First-principles data

At the DFT-HSE06 level, a S vacancy in chalcopyrite silver thiogallate shows a (+2/0) level relative to the valence band maximum of 0.86 eV, a (+2/0) level's depth below the conduction band minimum of 1.39 eV, a (0/-1) level relative to the valence band maximum of 1.82 eV and a (0/-1) level's depth below the conduction band minimum of 0.43 eV.

According to DFT-r2SCAN, the (101) surface of orthorhombic dicalcium germanide (top layer CaGe, then Ca) has a calculated surface gap of 0.42 eV.

At the DFT-HSE06 level, the (110) surface of Ag2Se4Sn3 in C2/m (top layer half a plane of Sn, then Se, from the bulk band edges) shows an IP of 5.01 eV.

At the r2SCAN+rVV10 with HSE06 band edges level, an O substitutional on As in AlAs3Sr3 in Cmce (8f site at (0, 0.21, 0.4)) shows a (+1/-1) level relative to the valence band maximum of 1.33 eV and a (+1/-1) level's depth below the conduction band minimum of 0.25 eV.

At the DFT-HSE06 level, a Sr–Ti defect pair (Sr_Zr–Ti_Zr) in m-zirconium dioxide shows a total spin moment for q = -2 of 0 μB and a total spin moment for q = -3 of 1 μB.

According to r2SCAN+rVV10 with HSE06 band edges, a C substitutional on P in Al2Ba2CaP4 in C2/m (4i, frac. coords. 0.21 0 0.17, growth conditions minimizing the defect's E_form) has a ΔE_f(q = 0) with the Fermi energy at the VBM of 2.39 eV and a ΔE_f(q = -1) with the Fermi energy at the VBM of 2.43 eV.

At the DFT-HSE06 level, the (010) surface of As2CdGeK in P-1 (top layer Cd, then 2 As, from the bulk band edges) shows an IP of 4.04 eV.

At the DFT-r2SCAN level, the (110) surface of Sc4Ir7Ge6 in Im-3m (ending in Sc2IrGe2 over 2 Ir and, on the other side, ending in 2 Ir over 2 Ge) shows a mean surface energy γ of 1.97 J/m^2 and a tensile surface stress averaged over both faces and all in-plane directions of 1.2 N/m.